Simulation summary

We ran DFT-r2SCAN on cubic BaF<sub>6</sub>Sn (Fm-3m) and found that its frequency ω of the strongest infrared-active mode is 546 cm^-1, its integrated molar absorption coefficient of the strongest IR band is 1322 km/mol, its total infrared intensity is 1802 km/mol and its highest polar LO phonon frequency is 607 cm^-1.
We ran DFT-r2SCAN on monoclinic Ca<sub>3</sub>MoO<sub>6</sub> (P2<sub>1</sub>/c) and found that its frequency ω of the strongest infrared-active mode is 526 cm^-1, its integrated molar absorption coefficient of the strongest IR band is 1334 km/mol, its total infrared intensity is 11900 km/mol and its highest polar LO phonon frequency is 750 cm^-1.